DFT results

aluminum replacing silicon at the interface between PtSi(001) and Si(001), 0.84×10¹⁴ atoms/cm² / r2SCAN (remark: the Fermi level reaches a band edge; an idealized interface; this method failed its lab check) / shift of the electron barrier (doped less clean) -0.09 eV
InBO3 (10-14) [R-3c]/IrF3 (10-14) [R-3c] stack / r2SCAN+rVV10 / work of separation 2.96 J/m² / shortest distance across 2.05 Å / interface dipole -2.21 eV